Simulation summary

crystal  space group  method  result  experimental value
scandium carbide (Sc4C3)  I-43d  HSE06 hybrid DFT  smallest HSE06 direct gap between the first and second conduction bands near the band edge (up to 5 eV) 0.00 eV; HSE06 limited electron DOS mass 0.94 m₀  -
YHF2  Pnma  r2SCAN meta-GGA  density ρ 4.48 g/cm^3; crystal binding energy relative to isolated atoms 5.20 eV per atom  -
rock-salt InSb  -  r2SCAN+rVV10  bulk elastic modulus 59 GPa  InSb (F-43m): bulk modulus = 46.6 GPa (293 K)
La2BeO4  P21/c  r2SCAN, of the electrons alone, at long wavelengths  Δn 0.063; refraction index 2.122  -
aluminum tungsten nitride (Al12W5N13)  I-4m2  r2SCAN meta-GGA  second-highest principal plasma energy divided by the highest 1; solar absorptivity of a planar surface 65 %; luminous transmittance in daylight (200 nm film) 0.00 %; −ε_1/ε_2 at 555 nm 0.00; R at 555 nm 35 %; polarised reflectance contrast ΔR at 555 nm 6 points  -
TiBaOF4  Cc  r2SCANh  calculated electronic band gap 5.71 eV  -
Ga2VO4  Imma  r2SCAN meta-GGA  elastic shear modulus 80 GPa; Young's modulus E 212 GPa  -
AlSeBr  P3m1  the Wannier-Mott model (on r2SCAN's masses and permittivity)  E_b (Wannier-Mott) 0.156 eV; Wannier-Mott exciton radius 11.2 angstrom  -